Computed values

Within optB86b-vdW, Cs₂LiAlAs₂ [Cmce] is found to have a magnetic moment of 0.0 μB per atom. Within DFT-r2SCAN, Sc₂Ta₃Ge₄ [Pnma] is found to have a magnetic moment of 0.0 μB per atom. Within DFT-r2SCAN, Zr₄PbC₃ [P6₃/mmc] is found to have a magnetic moment of 0.0 μB per atom. Within DFT-r2SCAN, CsPdPtGe₂ [I4̄m2] is found to have a magnetic moment of 0.0 μB per atom. Within DFT-r2SCAN, La₂CuNiO₆ [C2/m] is found to have a magnetic moment of 0.1 μB per atom. Au₂AlO₂ [P3̄m1] was studied in DFT-r2SCAN, where its magnetic moment equals 0.0 μB per atom. AlAsS3 [Cmc21] was studied in rev-vdW-DF2, where its magnetic moment equals 0.0 μB per atom. AgZnSn₂As₄ [I4̄] was studied in DFT-r2SCAN, where its magnetic moment equals 0.0 μB per atom.